| Formula | System | Functional | Remark | Result |
|---|---|---|---|---|
| gas-phase abstraction Ti(CH3CH(CH3)O)4 + OH → Ti(CH3CH(CH2)O)(CH3CH(CH3)O)3 + H2O | - | transition-state theory with Eckart tunneling on ωB97M-V//ωB97X-D3(BJ) | not checked against measurements; overstated, as the saddle lies below the reactants | log10 of the reaction efficiency k/k_coll at 100 °C in the high-pressure limit -2.2; log10 of the reaction efficiency k/k_coll at 200 °C in the high-pressure limit -2.7; log10 of the reaction efficiency k/k_coll at 300 °C in the high-pressure limit -3.0; log10 of the reaction efficiency k/k_coll at 400 °C in the high-pressure limit -3.2 |
| formation of W(OH)Cl4F from WOCl4 and HF via gas-phase addition | - | transition-state theory with Eckart tunneling on ωB97M-V//ωB97X-D3(BJ) | not checked against measurements; may be far slower at low pressure | log10 of the reaction efficiency k/k_coll at 100 °C in the high-pressure limit -15.1; log10 of the reaction efficiency k/k_coll at 200 °C in the high-pressure limit -12.9; log10 of the reaction efficiency k/k_coll at 300 °C in the high-pressure limit -11.3; log10 of the reaction efficiency k/k_coll at 400 °C in the high-pressure limit -10.2 |
| gas-phase oxidative addition TaHCp2 + CH4 → TaH2(CH3)Cp2 | - | transition-state theory with Eckart tunneling on ωB97M-V//ωB97X-D3(BJ) | this method missed its lab check on rates; needs a change of spin, so may be far slower; may be far slower at low pressure; strong spin-orbit coupling is left out | log10 of the singlet-channel reaction efficiency k/k_coll at 100 °C in the high-pressure limit -9.8; log10 of the singlet-channel reaction efficiency k/k_coll at 200 °C in the high-pressure limit -8.8; log10 of the singlet-channel reaction efficiency k/k_coll at 300 °C in the high-pressure limit -8.1; log10 of the singlet-channel reaction efficiency k/k_coll at 400 °C in the high-pressure limit -7.6 |
| the gas-phase protolysis TaBr3Cl2 + HCl → TaBr2Cl3 + HBr | - | transition-state theory with Eckart tunneling on ωB97M-V//ωB97X-D3(BJ) | this method missed its lab check on rates | log10 of the reaction efficiency k/k_coll at 100 °C in the high-pressure limit -6.7; log10 of the reaction efficiency k/k_coll at 200 °C in the high-pressure limit -6.1; log10 of the reaction efficiency k/k_coll at 300 °C in the high-pressure limit -5.7; log10 of the reaction efficiency k/k_coll at 400 °C in the high-pressure limit -5.4 |
| the gas-phase protolysis ZrCl4 + CH3SH → Zr(CH3S)Cl3 + HCl | - | transition-state theory with Eckart tunneling on ωB97M-V//ωB97X-D3(BJ) | this method missed its lab check on rates | log10 of the reaction efficiency k/k_coll at 100 °C in the high-pressure limit -13.0; log10 of the reaction efficiency k/k_coll at 200 °C in the high-pressure limit -11.1; log10 of the reaction efficiency k/k_coll at 300 °C in the high-pressure limit -9.9; log10 of the reaction efficiency k/k_coll at 400 °C in the high-pressure limit -9.0 |
| the gas-phase insertion MoH2(EtCp)2 + SiH2 → MoH(EtCp)2(SiH3) | - | transition-state theory with Eckart tunneling on ωB97M-V//ωB97X-D3(BJ) | this method missed its lab check on rates; in ωB97M-V at 300 °C it's limited by collisions, so only an upper bound; overstated, as the saddle lies below the reactants; may be far slower at low pressure | log10 of the reaction efficiency k/k_coll at 100 °C in the high-pressure limit 0.0; log10 of the reaction efficiency k/k_coll at 200 °C in the high-pressure limit 0.0; log10 of the reaction efficiency k/k_coll at 300 °C in the high-pressure limit 0.0; log10 of the reaction efficiency k/k_coll at 400 °C in the high-pressure limit -0.2 |
| gas-phase conversion of SiHI2N(CH3)2 to SiI3N(CH3)2 via protonolysis by HI with release of H2 | - | transition-state theory with Eckart tunneling on ωB97M-V//ωB97X-D3(BJ) | this method missed its lab check on rates | log10 of the reaction efficiency k/k_coll at 100 °C in the high-pressure limit -25.7; log10 of the reaction efficiency k/k_coll at 200 °C in the high-pressure limit -21.2; log10 of the reaction efficiency k/k_coll at 300 °C in the high-pressure limit -18.3; log10 of the reaction efficiency k/k_coll at 400 °C in the high-pressure limit -16.2 |
| gas-phase oxidative addition of GeH4 to the cyclooctadiene complex Pt(CH3)2(cod), yielding PtH(GeH3)(CH3)2(cod) | cod: 1,5-cyclooctadiene | transition-state theory with Eckart tunneling on ωB97M-V//ωB97X-D3(BJ) | this method missed its lab check on rates; may be far slower at low pressure | log10 of the reaction efficiency k/k_coll at 100 °C in the high-pressure limit -13.7; log10 of the reaction efficiency k/k_coll at 200 °C in the high-pressure limit -11.8; log10 of the reaction efficiency k/k_coll at 300 °C in the high-pressure limit -10.6; log10 of the reaction efficiency k/k_coll at 400 °C in the high-pressure limit -9.8 |
| gas-phase ligand exchange between SiHI2CH2CH3 and Zn(C2H5)2 to form SiI2(CH2CH3)2 and ZnH(C2H5) | - | transition-state theory with Eckart tunneling on ωB97M-V//ωB97X-D3(BJ) | not checked against measurements | log10 of the reaction efficiency k/k_coll at 100 °C in the high-pressure limit -22.1; log10 of the reaction efficiency k/k_coll at 200 °C in the high-pressure limit -19.0; log10 of the reaction efficiency k/k_coll at 300 °C in the high-pressure limit -16.9; log10 of the reaction efficiency k/k_coll at 400 °C in the high-pressure limit -15.4 |
| gas-phase ligand exchange Rh(acac)(cod) + Al(CH3)2Cl → Rh(cod)Cl + Al(acac)(CH3)2 | acac: acetylacetonate, cod: 1,5-cyclooctadiene | transition-state theory with Eckart tunneling on ωB97M-V//ωB97X-D3(BJ) | not checked against measurements; overstated, as the saddle lies below the reactants | log10 of the reaction efficiency k/k_coll at 100 °C in the high-pressure limit -2.0; log10 of the reaction efficiency k/k_coll at 200 °C in the high-pressure limit -3.1; log10 of the reaction efficiency k/k_coll at 300 °C in the high-pressure limit -3.7; log10 of the reaction efficiency k/k_coll at 400 °C in the high-pressure limit -4.2 |